DFT results

harmonic transition-state theory on r2SCAN+rVV10//rev-vdW-DF2 gives the reaction Al(C2H5)(acac)* → Al(acac)* + C2H5* on Al/Co-terminated CoAl(110) (acac: acetylacetonate) (remark: the same calculation in rev-vdW-DF2 missed its lab check on barriers; the slab's lower magnetic state isn't used) a log10 of the reverse rate coefficient in s⁻¹ per surface site at 300 °C, for unit coverages of the reacting species of 7.8.
HSE06//r2SCAN+rVV10 gives initially bare InP(110), after adsorbing 4.1 HCl per nm² (1.47 nm² cell) (remark: r2SCAN+rVV10 missed its lab check on level shifts) an E_HOMO of the slab's top half (vs. vacuum level) of -6.90 eV and an E_LUMO − E_vac for the upper half of the slab of -4.94 eV.
harmonic transition-state theory on optB88-vdW//rev-vdW-DF2 predicts that the reaction Ir(cod)(Cp)* → Ir(cyclo[CCH2CH2CHCHCH2CH2CH])(Cp)* + H* on Ir(111) (cod: 1,5-cyclooctadiene) (remark: the same calculation in rev-vdW-DF2 missed its lab check on barriers) has a log10 of the rate constant of the forward reaction in s⁻¹ at 200 °C of 7.0, a log10 of the rate constant of the forward reaction in s⁻¹ at 300 °C of 7.9, a log10 of the rate constant of the forward reaction in s⁻¹ at 400 °C of 8.5, a log10 of the reverse rate coefficient in s⁻¹ per surface site at 300 °C, for unit coverages of the reacting species of -13.2 and a log10 of the reactive sticking coefficient at 300 °C of 0.0.
ωB97M-V//ωB97X-D3(BJ) gives the gas-phase dissociation TaCl5(SMe2) → TaCl4(SMe2) + Cl (remark: not checked against measurements) a D_0 of 3.50 eV.
r2SCAN+rVV10 gives the reaction Si-O + HBr → Si-Br + H-O of one molecule with one Si-O bond in organosilicate glass (SiCOH) with two methyl groups to three Si (modelled as Si27C18O45H54) (at one 1.62 Å bond picked as typical, with the attacked Si bonded to 4 O, and the leaving O to 2 Si at an angle of 139° to the bond) (remark: the glass is a bond-switching model; rough, as the saddle's unstable mode wasn't resolved) a ΔE_ZPE at the TS (vs. free gas + empty glass) of 0.11 eV.
PBEsol on rescaled r2SCAN geometries gives cleavage on the (0001) plane of Si3N4 (space group P63/m) (β-Si3N4-type structure, cut between atomic planes 1.45 Å apart, with Si and N outermost on both sides) (remark: not checked against measurements) an ideal work of separation W_sep to create two unrelaxed surfaces of 7.21 J m-2 and a peak cohesive stress in unrelaxed cleavage, approximated by the stress at r2SCAN's peak-stress opening of 58.6 GPa.
r2SCAN-D4//ωB97X-D3(BJ) gives the gas-phase dissociation SnCl4(PMe3) → SnCl4 + PMe3 (remark: not checked against measurements) a D_0 of 0.98 eV.
r2SCAN on HSE06 geometries predicts that As on Si's site next to a vacancy of Si in 4H-SiC (space group P63mc) (4H polytype, charge -1, spin 1, on the quasi-cubic site of Si and the quasi-cubic site of Si, about C1 symmetry, nucleus: Si with 4 C at 1.83 to 1.90 Å, 1.83 Å from the atom with the most spin, the higher in isotropic coupling's size of 2 such) (remark: the isotropic part lacks core polarization) has an A_iso(²⁹Si) of 16.3 MHz and a ²⁹Si dipolar hyperfine coupling T (A∥ = a_iso + 2T) of 0.16 MHz.
ωB97M-V/SMD//B3LYP-D4 gives the reaction of the silicon oxynitride model cluster Si(OSiH3)2(NH2)-NHSiH3 with aqueous F⁻ to break the Si–N bond (3 extra explicit H2O, [etchant] = 1 M, associative pathway) (remark: this method missed its lab check) a relative Gibbs energy of the pre-reactive complex (25 °C, separated reactants as zero) of 32.3 kJ mol⁻¹, a Gibbs energy of activation Δ‡G for TS1 measured from the isolated reactants (formation of the Si-F bond, 25 °C) of 40.1 kJ mol⁻¹, a Gibbs energy change from the separated reactants to the first intermediate (adduct) at 25 °C of 24.0 kJ mol⁻¹, a Gibbs free energy change from the isolated reactants to the second transition state (hydrogen transfer) at 25 °C of 49.2 kJ mol⁻¹, a free energy of intermediate 2 (an adduct) with respect to the isolated reactants at 25 °C of 41.3 kJ mol⁻¹ and a Gibbs free energy of TS3 (Si–O bond formation with H transfer) relative to the separated reactants at 25 °C of 82.2 kJ mol⁻¹.
r²SCAN predicts that a Cl_i center in ruthenium (Ru) (space group No. 194) (other low-energy Cl position, CN = 4 (Ru), 1.50 Å to the nearest regular Ru lattice site) (remark: rough, from a coarse k-mesh) has a defect relaxation volume of 21.4 Å3.
r²SCAN gives N_i-N_i in aluminum nitride (AlN) (q = 0) (remark: such values missed their lab check) an initial-state ΔE_B(N 1s), defective minus perfect crystal, for a single atom 0.6 Å from the defect centre (lower signed value of 2 site types there) of 1.72 eV, an initial-state chemical shift of the nitrogen 1s binding energy, referenced to the perfect lattice, for the atom with the higher value of 2 distinct kinds lying 0.6 Å from the centre of the defect of 3.77 eV, an initial-state shift in N 1s core-electron binding energy (ΔCEBE) from its perfect-crystal value, for a single atom 1.7 Å from the defect center of 0.97 eV, an initial-state ΔE_B(N 1s), defective minus perfect crystal, for a single atom 2.4 Å from the defect centre (lower signed value of 2 site types there) of -0.57 eV, an initial-state chemical shift of the nitrogen 1s binding energy, referenced to the perfect lattice, for the atom with the higher value of 2 distinct kinds lying 2.4 Å from the centre of the defect of 0.12 eV and an initial-state shift in N 1s core-electron binding energy (ΔCEBE) from its perfect-crystal value, for a single atom 2.6 Å from the defect center of 0.07 eV.
r2SCAN+rVV10 predicts that H2Se on α-quartz SiO2(0001) with 9.7 geminal silanols per nm² (coverage 0.70 × 10¹⁴ cm⁻², molecular state) has an adsorbate net charge from Bader analysis of 0.03 e and an adsorbate-induced shift of the vacuum level of -0.06 eV.